Computed values

Within DD-PBE0 on HSE06 geometries, a substitutional Ga atom paired with a substitutional S atom in diamond-cubic Ge [Fd$\bar{3}$m] (at the measured lattice, charge 0, spin 1/2, about C3v symmetry, nucleus: Ge with 4 Ge at 2.45 to 2.46 Å, 9.78 Å from the atom with the most spin, mean of 3 alike) (remark: the cell is far too small for this state; sensitive to the k-mesh; rough, as it's sensitive to the k-mesh; the isotropic part lacks core polarization) is found to have an isotropic component of the germanium-73 hyperfine tensor of -8.19 MHz and a ⁷³Ge axial hyperfine parameter b (defined by A∥ = a + 2b) of -0.12 MHz.
Within r²SCAN on HSE06 geometries, F at the O position paired with Ge at the Y position in C-type Y$_2$O$_3$ (charge -1, spin 1/2, on the Y site with 6 O at a mean 2.28 Å, about C1 symmetry, nucleus: Ge with 2 O at 1.89 to 1.92 Å, part of the defect and with the most spin) (remark: the isotropic part lacks core polarization) is found to have an isotropic component of the germanium-73 hyperfine tensor of -64.2 MHz and a ⁷³Ge axial hyperfine parameter b (defined by A∥ = a + 2b) of -29.3 MHz.
S at the Si position in zinc-blende SiGe (an ordered alloy, charge +1, spin 1/2, about Td symmetry, nucleus: Ge with 3 Si at 2.39 Å and 1 S at 2.51 Å, with the most spin, mean of 4 alike) was studied in DFT-HSE06 (remark: the isotropic part lacks core polarization), where its isotropic component of the germanium-73 hyperfine tensor equals -17.4 MHz and its ⁷³Ge axial hyperfine parameter b (defined by A∥ = a + 2b) equals -5.90 MHz.
Ag on Ge's site in rutile GeO2 [P42/mnm] (charge 0, spin 1/2, about D2h symmetry, nucleus: Ge with 6 O at 1.86 to 1.92 Å, 2.92 Å from the atom with the most spin, mean of 2 alike) was studied in DFT-HSE06 (remark: the isotropic part lacks core polarization), where its isotropic component of the germanium-73 hyperfine tensor equals 2.17 MHz and its ⁷³Ge axial hyperfine parameter b (defined by A∥ = a + 2b) equals -0.06 MHz.